* CdNi2F6 in P42/mnm: r2SCAN+U electron density of states mass 0.50 m_e, effective density of conduction states at 300 K 8.7e+18 per cm³, distance to the next conduction band of its spin 0.84 eV, hole mass 4.8 m_e, hole density of states mass 5.7 m_e, effective density of valence states at 300 K 3.4e+20 per cm³
* trigonal Cs3AmSb2O6 in P-3m1: DFT (r2SCAN) electron density of states mass 2.3 m_e, effective density of conduction states at 300 K 8.8e+19 per cm³, distance to the next conduction band of its spin 1.20 eV, distance to the conduction bottom of the other spin 1.28 eV, hole mass 12 m_e, hole density of states mass 10 m_e